compound  system  functional  remark  ε(0/-1) − E_VBM, ZnO [eV]
interstitial H near the interface of amorphous Al2O3 on ZnO(11-20)  distance 2.3 Å into ZnO from interface 1, bonding: 1 O at q = +1, 2 Zn at q = -1  HISS  one site in one model; a metastable level in HSE06; the same calculation in HSE06 missed its lab check  2.01